We ran ωB97M-V//r²SCAN+rVV10 on atomic Cl adsorbed on fluorinated anatase TiO2(101), with 5.2 terminal F and 5.2 bridging F per nm² (coverage 0.86 per nm²) (remark: not checked against measurements) and found that its electronic adsorption energy ΔE_ads, exothermic negative is -0.10 eV and its adsorption energy with respect to 1/2 Cl2(g) is 1.15 eV.
We ran HSE06-D3(BJ)//r²SCAN+rVV10 on the reaction Ru(tmm)(CO)3 → Ru(tmm)(CO)2* + CO (Ru(tmm)(CO)3 = tricarbonyl(trimethylenemethane)ruthenium) at a full inhibitor layer of 1,3-dimethylimidazol-2-ylidene (bound by IMe + H* → C5H9N2*; 0.7 per nm²) on methylated amorphous SiO2 with 2.8 Si-CH3/nm² and 1.4 OH/nm² (model of SiOCH) (cell footprint 1.45 nm²) (remark: not checked against measurements; one patch of a glass that a learned potential made; the slab may have a lower form) and found that its reaction energy from the separated reactants to the adsorbed products is 0.68 eV and its reaction energy to the fully separated products, referenced to the separated reactants is 0.90 eV.
When an O vacancy in amorphous In-Zn oxide (In:Zn = 1:2) (156-atom sample no. 4) is calculated with HSE06 + transition-state theory with r²SCAN prefactors (remark: a learned potential made the glass; not checked against measurements), the log10 of the defect diffusion coefficient in cm²/s for charge state +2 at 100 °C is -16.7, the log10 of the defect diffusion coefficient in cm²/s for charge state +2 at 200 °C is -13.7, the log10 of the defect diffusion coefficient in cm²/s for charge state +2 at 300 °C is -11.8 and the log10 of the defect diffusion coefficient in cm²/s for charge state +2 at 400 °C is -10.4.
When an In substitutional on Be in wurtzite BeO (in the q = -1 charge state) is calculated with r2SCAN meta-GGA, the minimum principal value of the onsite force-constant tensor Φii of the indium atom is 17.2 eV/Å², the on-site IFC of In (intermediate axis) is 17.8 eV/Å² and the on-site spring constant k_max of indium in the direction of greatest stiffness is 17.8 eV/Å².
When gaseous MnO2F (name: fluorodioxomanganese) is calculated with ωB97M-V//ωB97X-D3(BJ) (remark: not checked against measurements; the double hybrid and the other functionals disagree; a ground state's spin is unsure; spin-contaminated), the IP_vert is 11.79 eV.
When an In atom (neighbours O at 2.09, 2.13, 2.19, 2.20 and 2.28 Å; H at 2.00 Å; nearest metal Zn at 2.82 Å; 2.0 Å from the defect) at interstitial H (charge -1; as H on metal; nearest metals In at 2.0 Å, In at 2.1 Å, Zn at 2.4 Å, Zn at 2.6 Å and Zn at 2.7 Å) in amorphous indium zinc oxide with an atomic In:Zn ratio of 1:3 is calculated with HSE06 ΔSCF on r²SCAN geometries (remark: not checked against measurements; a learned potential made the glass; usually not the lowest form at this charge; without the cell's charged background, about 0.2 eV higher per unit of positive charge), the XPS chemical shift ΔEb of the In 3d level relative to its mean in the defect-free film is -0.41 eV.
We ran rev-vdW-DF2 on one Ru atom on free-standing monolayer 1H-TaS2 with two S vacancies, one in each face and as close as they can be (where it lands, in a periodic sheet of 46 atoms) and found that its electron work function at the surface on the atom's side is 5.80 eV.
We ran a collision-limit estimate on ωB97M-V//PBE0-D3(BJ) on the gas-phase reaction Ti(C5Me5)(OEt)3 → Ti(C5Me5)(OEt)2 + OEt (remark: not checked against measurements) and found that its log10 of the upper-bound first-order rate constant (s⁻¹) in the high-pressure limit at 200 °C is -17.5, its log10 of the upper-bound first-order rate constant (s⁻¹) in the high-pressure limit at 300 °C is -10.8 and its log10 of the upper-bound first-order rate constant (s⁻¹) in the high-pressure limit at 400 °C is -6.1.
When the isolated neutral Ne–Ba diatomic system (lowest-lying electronic state obtained) is calculated with scalar-relativistic r²SCAN (remark: the basis may hold a barely bound electron too tightly), the gap from the lowest to the next electron configuration found with the atoms 0.35 Å apart is 0.92 eV.
We ran DFT-LDA on Al-doped polar orthorhombic Hf0.5Zr0.5O2 (Pca2₁) with Al on 6.25% of cation sites and charge-compensating vacancies on 1.56% of O sites ((111) film, 0% biaxial strain, Hf15Zr15Al2O63 SQS cell, single domain, axis 1 = long axis, axis 3 ∥ P (fluorite reference)) (remark: not checked against measurements) and found that its piezoelectric coefficient e33 is -1.47 C/m2, its piezoelectric coefficient e31 is -1.17 C/m2, its piezoelectric coefficient e32 is -1.49 C/m2, its piezoelectric coefficient e15 is -0.21 C/m2 and its piezoelectric coefficient e24 is 0.94 C/m2.
When the gas-phase dissociative electron attachment e⁻ + TaF5(AsH3) → TaF4(AsH3)⁻ (as loosely held pieces) + F is calculated with ωB97M-V//ωB97X-D3(BJ) (remark: not checked against measurements), the thermochemical reaction threshold ΔE(0 K) is 4.29 eV.
When the reaction O-H* + SnMe4 → O-SnMe3* + CH4 (first ligand exchange) on a-InGaZnO4 slab with a surface OH concentration of 6.9 per nm² (calculated in a cell of 1.16 square nanometers) is calculated with r²SCAN+rVV10 (remark: one patch of a glass that a learned potential made; charges from the smooth valence density), the QTAIM charge on the reacting H atom at the transition state is 0.34 e, the QTAIM charge on the reacting Sn atom at the transition state is 1.66 e and the QTAIM charge on the reacting C atom at the transition state is -0.52 e.
We ran transition-state theory on optB88-vdW//r²SCAN+rVV10 (no better than guessing on published processes) on the initial uptake of bis(ethylcyclopentadienyl)ruthenium after the inhibitor C6H6 (100 Pa; a layer with a one-molecule gap in each cell wherever it stays) on bare Ru(0001) vs. methylated amorphous SiO2 standing in for SiOCH, σ(Si-CH3) = 2.8 nm⁻², σ(OH) = 1.4 nm⁻² (precursor gas at 10 Pa) (remark: r2SCAN+rVV10 missed its lab check on sticking probabilities; first steps on ideal surfaces, not a film's selectivity; one patch of a glass that a learned potential made; the limits are for a further step that takes 1 s or no time; the slab may have a lower form; this approach missed its lab check on selectivity; uptake on Ru(0001) is rough; uptake on SiOCH may be too high) and found that its lower bound on the base-10 logarithm of the uptake rate on Ru(0001) relative to SiOCH at 150 °C is 11.4 and its log10(uptake rate on Ru(0001) / uptake rate on SiOCH) at 150 °C, upper limit is 15.1.
We ran r²SCAN+rVV10 on the ligand transfer F* + BCl3 → Cl* + BFCl2, which hands Cl to the added Al atom (originally bonded to 5 F; already with 2 Cl in place of as many F) on α-AlF3(01-12) with one added AlF3 unit (1.92 nm² cell) (remark: not checked against measurements; a state may be metastable) and found that its ΔE_rxn (separated reactants → separated products, lowest-energy surface configuration found) is -0.16 eV.
When perovskite BaTiO3 with 1 Ga for Ti and 1 Nb for Ti in 8 formula units (lowest arrangement found, stress-free, space group Cm, pseudocubic axes a ≤ b ≤ c) is calculated with DFT-LDA (remark: not checked against measurements; includes local shifts around the defects), the average polar displacement of Ti along a is 0.047 angstrom, the average Ti polar off-centering along b is 0.047 angstrom and the mean polar displacement Δ_Ti along c is 0.083 angstrom.
We ran r2SCAN meta-GGA on a Mn substitutional on Ga in wurtzite GaN (P63mc) (charge state 0, 4 unpaired spins) and found that its off-center displacement of Mn is 0.01 angstrom.
We ran r²SCAN+rVV10 on tetragonal (P42/nmc) HfO2 with Al on 12.5% of the cation sites and F on 6.25% of the anion sites (stress-free, one quasi-random Hf28Al4O60F4 cell) (remark: the tetragonal cell is distorted, and is tetragonal only on average) and found that its effective coordination number of Al is 4.8, its mean interatomic distance from Al to its bonded neighbors is 1.849 angstrom, its effective coordination number of Hf is 6.4, its mean interatomic distance from Hf to its bonded neighbors is 2.122 angstrom, its effective coordination number of O is 3.1 and its mean interatomic distance from O to its bonded neighbors is 2.080 angstrom.
When an isolated pair of neutral H and Ru atoms (lowest electronic state found, spin-unrestricted) is calculated with scalar-relativistic CCSD(T) (remark: unlike r2SCAN's), the net number of unpaired electrons at 0.1 Å is 1, the net number of unpaired electrons at 0.125 Å is 1, the net number of unpaired electrons at 0.15 Å is 1, the net number of unpaired electrons at 0.2 Å is 1 and the net number of unpaired electrons at 0.25 Å is 1.
When the etch step (*Si)GeHF2 + HF(g) + H2O(g) → *SiH + GeHF3(g) + H2O(g) (HF breaking the last Ge-Si back bond, with H2O as the proton's relay) on H-terminated Si(111) (one H per surface Si atom) (computational cell spanning 1.15 nm² in the surface plane) is calculated with transition-state theory on HSE06-D3(BJ)//r²SCAN+rVV10 with a CCSD(T) cluster correction (remark: r2SCAN+rVV10 missed its lab check on barriers), the base-10 logarithm of the first-order rate constant in s⁻¹ for reaction of the adsorbed reactant at 25 °C is -23.8, the base-10 logarithm of the first-order rate constant in s⁻¹ for reaction of the adsorbed reactant at 250 °C is -8.8 and the base-10 logarithm of the first-order rate constant in s⁻¹ for reaction of the adsorbed reactant at 600 °C is -0.9.
When the reaction Ru(acac)2(CO)2* → Ru(acac)2(CO)* + CO* on Ru(0001) precovered with 7.5 H per nm² (1.59 nm² cell, acac: acetylacetonate) is calculated with harmonic transition-state theory on r²SCAN+rVV10//rev-vdW-DF2 (remark: the same calculation in rev-vdW-DF2 missed its lab check on clean surfaces' barriers; any barrier to entering the layer is left out; may be too fast, as any rise to the separated fragments isn't counted), the log10(sr) at 300 °C, with sr the reactive sticking coefficient without blocking by the layer is 0.0.
When Ti3B4 (Immm) is calculated with r²SCAN + Boltzmann transport (remark: this method missed its lab check), the electrical resistivity due to phonon scattering at 295 K, current along a is 8.24 μΩ-cm, the phonon-limited electrical resistivity along b at 295 K is 16.6 μΩ-cm, the ρc(295 K), phonon-limited is 18.6 μΩ-cm and the direction-averaged phonon-limited resistivity at 295 K is 12.8 μΩ-cm.
When (tert-butylimido)tris(dimethylamido)tantalum adsorbed on amorphous Si3N4 with 4.3 NH2 and 4.3 NH per nm² (1.16 nm² cell, gas at 10 Pa) is calculated with transition-state theory on optB88-vdW//r²SCAN+rVV10 (remark: not checked against measurements; crowded by its periodic images; one patch of a glass that a learned potential made; the slab has a lower form), the log10 θ_mol,eq (fractional, non-reactive) at 250 °C is -3.2.
We ran GGA-PBEsol on TiO2:Al (rutile, 2 Al_Ti + 1 V_O in 8 f.u.) ((101) epilayer, -1% biaxial strain, most stable atomic arrangement identified, sp. gr. P1, crystallographic axes of ideal rutile) (remark: not checked against measurements) and found that its unit cell parameter a is 4.524 angstrom, its b-axis lattice constant is 4.503 angstrom, its lattice parameter c is 2.956 angstrom, its volume per f.u. is 30.09 Å³ and its largest departure of a unit-cell angle from 90° is 1.9 deg.
We ran rev-vdW-DF2 on Si-terminated Mo3Si(110) with an adlayer of (CH3)3CN (2.03 nm² of surface per periodic cell) and found that its work function at an adsorbate density of 2.0 nm⁻² is 3.80 eV, its average QTAIM (Bader) charge per adsorbate at 2.0 nm⁻² is -1.19 e, its work function at an adsorbate density of 2.5 nm⁻² is 3.65 eV, its average QTAIM (Bader) charge per adsorbate at 2.5 nm⁻² is -1.20 e, its work function at an adsorbate density of 3.0 nm⁻² is 3.56 eV and its average QTAIM (Bader) charge per adsorbate at 3.0 nm⁻² is -1.21 e.
We ran r²SCAN+rVV10 on the reaction SiMe3(NMe2) → SiMe3* + NMe2* (dissociative adsorption) on adsorbate-free Pd(111) (cell cross-section 1.05 nm² parallel to the surface) (remark: not checked against measurements; r2SCAN+rVV10's magnetism here may be an artefact) and found that its E_ads before reaction (negative = bound) is -1.51 eV, its reaction energy from separated reactants to product is -0.94 eV and its ΔE_rxn from the separated reactants to the product, at the most favourable site found is -1.40 eV.
When an O atom (neighbours In at 2.07 Å (which has 4 O), In at 2.15 Å (6 O), In at 2.20 Å (6 O); 2.83 Å from the defect) at an O vacancy (charge 0; the missing O was bonded to 2 In and 1 Ga; nearest metals Ga at 1.6 Å, In at 2.0 Å, In at 2.2 Å, Ga at 3.0 Å and In at 3.5 Å) in amorphous indium gallium oxide with an atomic In:Ga ratio of 3:1 (1 eV smearing, energy calibration from the experimental ZnO peak position) is calculated with r²SCAN with half a core hole (remark: such values missed their lab check; a learned potential made the glass), the X-ray absorption onset E_onset at the O K edge (0.25 Mb criterion) is 530.72 eV, the E_centroid (O K-edge XAS, 528–548 eV) is 538.01 eV, the O K-edge XANES peak energy (peak 1 of 4) is 533.2 eV, the energy of the 2nd of 4 maxima in the oxygen K-edge X-ray absorption spectrum is 536.8 eV, the position of the 3rd of 4 oxygen K-edge X-ray absorption peaks is 539.1 eV and the photon energy of the 4th of 4 absorption maxima at the oxygen K edge is 543.8 eV.
When gaseous GeCl2(NMe3)⁻ (doublet, in loosely held pieces, anion of: dichloro(trimethylamine)germanium) is calculated with ωB97X-D3(BJ), the vibrational zero-point energy is 3.359 eV.
We ran transition-state theory on optB88-vdW//r²SCAN+rVV10 on the reaction [C5H7O2]* + Ru(dmbd)(CO)3 → [C5H7O2]Ru(dmbd)(CO)2* + CO (Ru(dmbd)(CO)3 = tricarbonyl(2,3-dimethylbutadiene)ruthenium) at a full inhibitor layer of acetylacetone (enol) (bound by Hacac → C5H7O2* + ½ H2; 2.7 per nm²) on bare copper(111) (1.48 nm² periodic slab, gas held at 10 Pa) (remark: not checked against measurements; with estimated vibrations) and found that its Arrhenius activation energy of the surface reaction starting from the adsorbed state at 250 °C is 1.93 eV, its log10 of the surface reaction rate constant relative to the adsorbed state, k in s⁻¹, T = 250 °C is -7.5, its lg(k_rev/s⁻¹), T = 250 °C is 11.0 and its log10 γ (γ = reaction probability per collision) at 250 °C is -20.5.
We ran rev-vdW-DF2 on the reaction Al(CH3CH(CH2)CH3)(dmap)* → Al(CH3CH(CH2)CH3)* + dmap* on Al/Ni-terminated NiAl(110) (dmap: 1-dimethylamino-2-propoxide) (remark: the saddle has no imaginary mode on a rigid slab; a much lower path may exist; DFT didn't follow the whole path) and found that its Al-O bond length in the transition state (breaking bond) is 2.60 angstrom, its Bader charge on the adsorbate in the transition state (net) is -0.09 e and its zero-point vibrational energy correction to the forward reaction barrier is -0.05 eV.
We ran B2GP-PLYP-D3(BJ)//ωB97X-D3(BJ) on the WCl4(OH)⁻ + Cl dissociation channel of electron attachment to an isolated WCl5(OH) molecule (remark: not checked against measurements) and found that its thermochemical reaction threshold ΔE(0 K) is -0.74 eV.
When the gas-phase ion-pair formation e⁻ + Ir(O)H → IrH⁺ + O⁻ + e⁻ is calculated with ωB97M-V//ωB97X-D3(BJ) (remark: not checked against measurements), the thermochemical reaction threshold ΔE(0 K) is 11.83 eV.
When the reaction ScBr* → Sc* + Br* on Al/Sc-terminated Al3Sc(111) precovered with 13.8 Al per nm² (1.16 nm² cell) is calculated with optB88-vdW//rev-vdW-DF2 (remark: the same calculation in rev-vdW-DF2 missed its lab check on clean surfaces' barriers), the transition-state energy relative to the adsorbed reactant is 1.24 eV, the reverse barrier referenced to the products adsorbed separately is 0.10 eV and the transition-state energy relative to that on the clean surface, both referenced to the gas phase is 0.63 eV.